Computed values

[HSE06-D3//r2SCAN+rVV10] Ge(100)-(2×1) with one OH and one H on each dimer (OH all on the same side of the row) and adsorbed HCl, molecularly adsorbed at 0.78 per nm² (remark: not checked against measurements; at best metastable, as a reacted form is lower in r2SCAN+rVV10): adsorption energy (negative if bound) = -0.39 eV
[r2SCAN] InAs (F-43m) with C on 3.7% of the As sites (6.6×10²⁰ cm⁻³), periodic array of neutral dopants, at the undoped r2SCAN+rVV10 lattice, no spin-orbit coupling (remark: the same calculation in HSE06 missed its lab check): calculated change in the band gap on doping (between the host-like band edges) = -0.113 eV
[PBE0-D3(BJ)/SMD//B3LYP-D4] solution-phase oxidation by HO2⁻ of the Si–Si linkage in Si(SiH3)(OH)2–SiH3 (a cluster mimicking silicon, with water as solvent), 3 additional explicit water molecules, 1 M etchant, stepwise oxidation (remark: this method missed its lab check; the change with temperature is unreliable): log10 of the Eyring rate per bond in s⁻¹ (80 °C, 1 mol/L of etchant) = 6.9
[HSE06] low quartz (silicon dioxide), vacancy-As pair (V_{O}–As_{Si}), charge 0, spin 1/2, about C1 symmetry, nucleus: As with 3 O at 1.77 to 1.78 Å, part of the defect, 2.93 Å from the atom with the most spin (remark: the isotropic part lacks core polarization; in a test radical the isotropic part was over 25% off the all-electron value): isotropic ⁷⁵As hyperfine coupling a = 1700 MHz, axial ⁷⁵As hyperfine coupling b (A∥ = a + 2b) = 43.4 MHz
[r2SCAN+rVV10] Rh_1 on Al(111), not restricted to non-reactive adsorption (remark: this method missed its lab check; it reacts with the surface, and a lower structure may well be missing): binding energy against the free atom (positive if bound) = 5.53 eV
[HSE06 ΔSCF] Si3N4 on polar-face Al0.25Ga0.75N, mean line of the regular N atoms inside the Al0.25Ga0.75N in a stack (remark: one small model of the interface): core-level N 1s binding energy (from the valence band maximum of Al0.25Ga0.75N, calibrated to one measured line) = 395.01 eV
[ωB97X-D3(BJ)] gaseous OsO2⁺, doublet, cation of: osmium dioxide: Os-O distance (center to ligand) = 1.649 Å, O-Os-O angle = 118 degrees
[rev-vdW-DF2 on r2SCAN+rVV10 geometries] organosilicate glass (SiCOH) with CH2 as a quarter of its bridges (modelled as Si32C16O48H32), reaction Si-C + NH3 → Si-NH2 + H-C of one molecule with one Si-C bond, at one 1.88 Å bond picked for a low transition state, with the attacked Si bonded to 1 O and 3 C, and the leaving C to 2 H and 2 Si at angles of 103°, 112° and 120° to the bond (remark: the same calculation in r2SCAN+rVV10 missed its lab check on reaction energies; the glass is a bond-switching model): reaction energy (from the free gas and the empty glass, negative if favourable) = -0.32 eV
[ωB97X-D3(BJ)] gaseous Hf(vinyl)Cl3, name: trichloro(vinyl)hafnium: zero-point energy = 1.224 eV
[r2SCAN ΔSCF] amorphous InGaZnO4 of low density (4.75 g/cm³), In atom (with a share of the trapped electrons; neighbours O at 2.14, 2.16, 2.45 and 2.48 Å; nearest metal In at 2.97 Å; 2.95 Å from the defect) at interstitial H (charge -1; as a hydroxyl; nearest metals Zn at 2.5 Å, In at 2.8 Å, Ga at 2.9 Å, In at 2.9 Å and Ga at 3.5 Å) (remark: not checked against measurements; a learned potential made the glass; it may ionize in a larger cell; metals trap two of the electrons, and in HSE06 such forms are almost never as stable as charge +1; includes a lasting rearrangement of the glass; without the cell's charged background, about 0.2 eV higher per unit of positive charge): core-level In 3d binding-energy shift (relative to its element's mean in the defect-free film) = -0.67 eV
[HSE06 (relaxed in HSE06)] O-site F dopant in amorphous InGaZnO (In/Ga/Zn = 5/1/6), O site originally coordinated by three In at 2.14, 2.20 and 2.21 Å, Fermi level at the CBM, relative to ½F2 and ½O2 (remark: a learned potential made the glass; not checked against measurements; one site in one model; includes a lasting rearrangement of the glass): formation energy (charge -1) = -0.13 eV
[PBEsol] Mg2TiIr5B2 (space group P4/mbm), r2SCAN-relaxed structure: mean Fermi velocity = 6.26 ×10⁵ m/s
[HSE06 on r2SCAN geometries] a-GaZnO (Ga:Zn = 1:2), O atom (neighbours Ga at 1.85 Å (which has 3 O), Ga at 1.97 Å (6 O), Zn at 2.02 Å (4 O), Zn at 2.12 Å (4 O); 3.33 Å from the defect) at an O vacancy holding one H (charge 0; as H on metal; the missing O was bonded to 2 Ga and 1 Zn; nearest metals Zn at 1.9 Å, Ga at 2.0 Å, Ga at 2.0 Å, Zn at 2.5 Å and Ga at 3.3 Å) (remark: not checked against measurements; a learned potential made the glass; it may ionize in a larger cell; this form is never the stable one in HSE06): isotropic ¹⁷O hyperfine coupling = -45.6 MHz, principal ¹⁷O hyperfine value (smallest in size) = -36.0 MHz, principal ¹⁷O hyperfine value (middle in size) = -36.2 MHz, principal ¹⁷O hyperfine value (largest in size) = -64.6 MHz
[r2SCAN+rVV10 with HSE06 band edges] tungstenite (tungsten disulphide) (space group P63/mmc), Si-for-S substitution (Si_{S}) (remark: such peaks were too low in GaN): emission peak if radiative (hole capture at charge -2) = 1.08 eV
[ωB97M-V//r2SCAN+rVV10 with a CCSD(T) cluster correction] Si(111), with one H on each top Si atom, etch step (*Si)2SiF2 + HF(g) + NH3(g) → (*Si)SiF3 + *SiH + NH3(g) (HF breaking the Si-Si back bond, with NH3 as the proton's relay; once the site has reacted with 1 HF), 1.15 nm² cell (remark: not checked against measurements): co-adsorption energy of both molecules before reaction (negative if bound) = -0.84 eV, reaction energy (from the separated reactants to the separated products) = -1.27 eV, reaction energy (from the separated reactants to the adsorbed products, before desorption) = -1.49 eV, desorption energy of the gaseous product = 0.23 eV
[B3LYP-D4/C-PCM] third transition state in the aqueous cleavage of the In-O bond of In(OH)2(H2O)-OSn(OH)3 (a cluster model of an oxide of In, Ga, Zn or Sn, such as IGZO or ITO) by HF2⁻, 3 further explicit waters, etchant at 1 mol/L, a path on which the metal first binds the new group; at this point: In-O breaks: In-O distance (bond to the leaving group) = 3.158 Å, magnitude of the imaginary frequency = 84 cm-1
[RPBE//r2SCAN+rVV10] S adsorbed on clean NiAl(110), coverage 13.0 nm⁻², 0.92 nm² supercell (remark: a rebuilt layer, which a real surface needn't reach; r2SCAN+rVV10 missed its lab check on level shifts): work function = 5.18 eV, change in work function from the unmodified surface = 0.56 eV
[LAK on r2SCAN geometries] a-InGaZnO (In:Ga:Zn = 2:1:2), O atom (bonded to 2 In and 1 Zn; 3.83 Å from the defect) at interstitial H (charge -1; as H on metal; nearest metals Zn at 1.7 Å, Zn at 1.7 Å, In at 2.7 Å, In at 3.2 Å and Zn at 3.4 Å) (remark: such values missed their lab check; a learned potential made the glass; usually not the lowest form at this charge; the sign means little, as η is near 1): quadrupole coupling C_Q of ¹⁷O = -3.50 MHz
[HISS] molecular O2 interstitial defect in amorphous GaZnO (Ga/Zn = 1/1), cavity-adjacent position occupied in the 0 charge state by spin-triplet O2, both O atoms uncoordinated by metal, ε_F at the CBM, chemical potential taken from O2 gas (remark: a learned potential made the glass; not checked against measurements, and a related check on crystals missed; without dispersion; one site in one model): formation energy (charge 0) = 1.03 eV, formation energy (charge -1) = -0.12 eV, formation energy (charge -2) = -1.10 eV
[r2SCAN] β-gallium(III) oxide, H-C pair (H_{i}–C_{O}), charge -1, at a 3-fold site of O, Cs symmetry, local vibrational mode: the 2nd highest of 4, a bend or wag of H across its bond to C: isotope shift of the harmonic wavenumber (¹³C in place of ¹²C at the defect's C) = -13.2 cm-1
[HSE06 ΔSCF on r2SCAN+rVV10 geometries] amorphous Al2O3 surface at a coverage of 7.2 OH per nm², surface O atom (bonded to H and Al, and to Si of the adsorbate; 0.1 Å below the adsorbate-free surface's top heavy atom) beside intact adsorbed SiHCl3, 0.90 nm⁻² coverage (remark: its lab check passed, but had no case like this; one small patch, and a learned potential made the glass; the surface is metastable, as it has a lower form; at best metastable, as a reacted form is lower; a bond of the surface opens): core-level O 1s binding energy (from the vacuum level of the adsorbate-free surface, calibrated to one measured line) = 538.26 eV, core-level O 1s binding-energy shift (relative to the substrate's own line) = 2.27 eV
[B2GP-PLYP-D3(BJ)//ωB97X-D3(BJ)] gas-phase dissociative ionization e⁻ + InMe2(acac) → InMe(acac)⁺ + CH3 + 2 e⁻, acac: acetylacetonato (remark: not checked against measurements): thermochemical threshold energy at 0 K = 8.50 eV
[rev-vdW-DF2] Si-terminated PtSi(011) slab (axes b < a < c) carrying adsorbed SiClF (remark: this method missed its lab check): formation energy (against HF(g), SiH4(g), HCl(g) and H2(g)) = -2.65 eV
[r2SCAN (VASP)] aluminum nitride (space group F-43m), N-site Se at the (111) ISF, charge q = +1, vs. the same site in the bulk on the polar fault's lower-energy side (remark: not checked against measurements; uncertain by about 0.02 eV from the potential step across the fault): site energy (0.3 Å from the fault's middle towards the anion face, in hexagonal stacking) = 0.548 eV, site energy (2.2 Å from the fault's middle towards the cation face, in hexagonal stacking) = 0.137 eV, site energy (2.8 Å from the fault's middle towards the anion face, in cubic stacking) = 0.553 eV, site energy (4.7 Å from the fault's middle towards the cation face, in cubic stacking) = -0.123 eV, site energy (12.3 Å from the fault's middle towards the cation face, in cubic stacking) = 0.005 eV